At the r2SCAN level, NdCuW2O8 (P-1) shows a mean Bader basin volume (Nd) of 17.1 Å³, a mean Bader basin volume (Cu) of 14.8 Å³, a mean Bader basin volume (W) of 9.2 Å³ and a mean Bader basin volume (O) of 14.1 Å³.
At the r2SCAN level, Ca10(CO3)(PO4)6 (P1) shows a mean Bader basin volume (Ca) of 12.0 Å³, a mean Bader basin volume (C) of 2.7 Å³, a mean Bader basin volume (P) of 2.7 Å³ and a mean Bader basin volume (O) of 14.9 Å³.
According to r²SCAN+U, RbAgPuCl6 (P-31c) has a mean Bader basin volume (Rb) of 29.2 Å³, a mean Bader basin volume (Ag) of 19.7 Å³, a mean Bader basin volume (Pu) of 18.1 Å³ and a mean Bader basin volume (Cl) of 33.9 Å³.
According to r2SCAN, CaRhZn (Imma) has a mean Bader basin volume (Ca) of 13.3 Å³, a mean Bader basin volume (Rh) of 23.5 Å³ and a mean Bader basin volume (Zn) of 16.9 Å³.
According to r2SCAN, LuBi2O4I (P4/mmm) has a mean Bader basin volume (Lu) of 11.8 Å³, a mean Bader basin volume (Bi) of 20.3 Å³, a mean Bader basin volume (O) of 13.3 Å³ and a mean Bader basin volume (I) of 39.7 Å³.
At the r2SCAN level, YAgSn3 (Pbcm) shows a mean Bader basin volume (Y) of 16.8 Å³, a mean Bader basin volume (Ag) of 20.8 Å³ and a mean Bader basin volume (Sn) of 28.4 Å³.
At the r²SCAN+U level, Ni3V2O8 (nickel orthovanadate) (Cmce) shows a mean Bader basin volume (Ni) of 8.5 Å³, a mean Bader basin volume (V) of 7.4 Å³ and a mean Bader basin volume (O) of 12.3 Å³.
At the r²SCAN+rVV10 level, Y5AlBi2 (Pbam) shows a mean Bader basin volume (Y) of 20.6 Å³, a mean Bader basin volume (Al) of 39.3 Å³ and a mean Bader basin volume (Bi) of 44.0 Å³.